Compound; Case; Functional; Remark; Activation energy E_a for diffusion of the defect with charge +2 between 100 and 400 °C [eV]; log10 D_0 (cm²/s), q = +2, 100–400 °C
oxygen vacancy in amorphous InGaZnO4 (cooling rate 3 K/ps); N = 168 atoms, sample 4; r2SCAN + transition-state theory; "a learned potential made the glass; not checked against measurements"; 2.23; 0.3